Simulation summary

Crystal; Space group; Method; net magnetic moment μ [μB per atom]
B6As; R-3m; r²SCAN+rVV10; 0.00
Ni3GeB; Im-3; r2SCAN; 0.00